Simulation summary

With RPBE//r2SCAN+rVV10, we obtain for the reaction O-Al(NMe2)2* + H2O → O-Al(NMe2)(OH)* + HNMe2 (co-reactant's ligand exchange; following O-H* + Al(NMe2)3 → O-Al(NMe2)2* + HNMe2; the grafted Al is bonded to one O and one OH of the surface) on α-cristobalite SiO2(101) with 4.9 single silanols per nm² (1.63 nm² cell) (remark: not checked against measurements; includes a rearrangement of the surface) an adsorption energy E<sub>ads</sub> of the reactant (negative = exothermic) of -0.42 eV.

With hybrid DFT (HSE06), we obtain for interstitial Ar in rock-salt PbSe (Fm-3m) a nearest-neighbor Ar-Pb distance (charge state 0) of 3.01 angstrom.

With hybrid DFT (HSE06), we obtain for N<sub>O</sub>–Ge<sub>La</sub> in hexagonal La<sub>2</sub>O<sub>3</sub> (P-3m1, trigonal) (charge +3, spin 1/2, on the O site with 4 La at a mean 2.39 Å, about C1 symmetry, nucleus: La with 7 O at 2.39 to 2.75 Å, 5.37 Å from the atom with the most spin) (remark: the isotropic part lacks core polarization) an isotropic part of the ¹³⁹La hyperfine tensor of 5.78 MHz and an anisotropic ¹³⁹La hyperfine coupling constant b (A∥ = a + 2b) of 1.57 MHz.

With r2SCAN+rVV10, we obtain for one HF molecule in amorphous SiOₓ with x = 1.5 (modelled as Si44O66) (at one cell's bottleneck, in a ring of 7 Si and 7 O atoms, centred 2.33 Å from the nearest atom of the undisturbed glass, closest contact H to O 1.53 Å, at the transition state) (remark: the glass is a bond-switching model) a maximum guest harmonic frequency in the frozen-host approximation of 3440 cm-1, a 2nd highest harmonic frequency of the guest (host atoms fixed) of 860 cm-1, an ω<sub>harm</sub> of the guest (3rd highest mode, fixed host) of 660 cm-1, a rigid-host harmonic frequency ω of guest mode 4 (in descending order of frequency) of 320 cm-1 and a rigid-host harmonic frequency ω of guest mode 5 (in descending order of frequency) of 170 cm-1.

With hybrid DFT (HSE06), we obtain for F<sub>i</sub>–Ge<sub>Zr</sub> in baddeleyite (ZrO<sub>2</sub>) (charge 0, spin 1/2, about C1 symmetry, nucleus: Ge with 4 O at 1.80 to 1.83 Å, part of the defect, 3.57 Å from the atom with the most spin) (remark: a lower, rearranged state exists) a nuclear quadrupole coupling constant C<sub>Q</sub> of ⁷³Ge of -32.9 MHz, a η of 0.12 and a Voronoi spin population of the atom of 0.000 electrons.

With DFT (r2SCAN), we obtain for V_Si near the interface of HfO<sub>2</sub>/SiO<sub>2</sub> on Si(110) (2.7 Å into the Si from interface 4, the lower (110) face of Si against SiO2, at a site bonded to 4 Si) (remark: one site in one model; a nearby site is lower; a lower state of another sort isn't counted; not converged with the cell's size; the same calculation in HSE06 missed its lab check) an effective electron correlation energy, U_eff, of the defect in charge state +1 of 0.19 eV and an effective electron correlation energy, U_eff, of the defect in charge state 0 of 0.43 eV.

With ωB97M-V//ωB97X-D3(BJ), we obtain for gaseous Mo(CH2CHCHCH2)2 a 2S+1 (ground state) of 3.

Calculations on the etch reaction ZrF4(s) + 2 Hacnac(g) → ZrF2(acnac)2(g) + 2 HF(g) (acnac = 4-iminopent-2-en-2-olate) of bulk ZrF4 (C2/c) with r2SCAN+rVV10 yield a ΔE<sub>overall</sub> per atom removed of 2.51 eV.

With harmonic transition-state theory on RPBE//rev-vdW-DF2, we obtain for the reaction CH3CH2OH* → CH3CH2O* + H* on Rh(111) precovered with 1.9 acac per nm² (1.57 nm² cell, acac: acetylacetonate) (remark: the barrier may be too high, as the path starts above the reactants' lowest state; the reactant is unbound in this method, so this means little) a base-10 logarithm of the forward reaction rate constant in s⁻¹ at 200 °C of 2.3, a base-10 logarithm of the forward reaction rate constant in s⁻¹ at 300 °C of 4.1 and a base-10 logarithm of the forward reaction rate constant in s⁻¹ at 400 °C of 5.5.

With DD-PBE0 on HSE06 geometries, we obtain for N<sub>O</sub>–N<sub>O</sub> in θ-Al<sub>2</sub>O<sub>3</sub> (spin-1/2 center with net charge +1 and nearly C_2h symmetry, on one oxygen site with 3 Al neighbors at 1.79 Å on average and another with 3 at 1.79 Å on average) (remark: this charge is never the stable one) an integrated spin density summed over all Al sites of 0.12 electrons, an integrated spin density summed over all N sites of 0.81 electrons and an integrated spin density summed over all O sites of 0.08 electrons.

With r2SCAN ΔSCF, we obtain for Va<sub>O</sub>–Va<sub>Ge</sub> in α-quartz GeO<sub>2</sub> (charge -2, atom: O with 1 Ge at 1.68 Å, 2.0 Å from the defect) (remark: such values missed their lab check) a final-state contribution to the O 1s core-level shift relative to the perfect crystal of -0.42 eV.

With RPBE on r2SCAN geometries, we obtain for germanium impurity atoms dissolved in ZrC (Fm-3m, cubic) (chemical potentials bounded by the elemental phases or spontaneous vacancy formation, competing compounds not considered) (remark: not checked against measurements) a Q<sub>int</sub> (equilibrium, Zr-rich, from the most stable site) of 6.64 eV and a Q<sub>int</sub> (equilibrium, C-rich, from the most stable site) of 5.77 eV.